First-principles data

r2SCAN gives an O vacancy with added 2 F near the interface of amorphous HfO2 on amorphous SiO2 (5.5 Å into the amorphous HfO2 from interface 1) (remark: one site in one model; a lower structure may be missing; not checked against measurements) a binding energy (positive if bound) relative to 2 separate atoms of interstitial F 4.7 Å into the amorphous HfO2 (Fermi level at the VBM of amorphous HfO2) of 2.42 eV and a binding energy (positive if bound) relative to 2 separate atoms of interstitial F 4.7 Å into the amorphous HfO2 (Fermi level at mid-gap of amorphous HfO2) of 2.42 eV.